Computed values

| formula | system | theory | remark | ΔE_seg for the lowest-energy segregation site, bulk WSi₂ substitutional reference (negative = attractive) [eV] |
|---|---|---|---|---|
| substitutional Ta on Si sites at the (114)[11̄0] symmetric tilt grain boundary of C11b-WSi₂ | 1 solute atom per 0.82 nm² | PBEsol | not checked against measurements | -2.05 |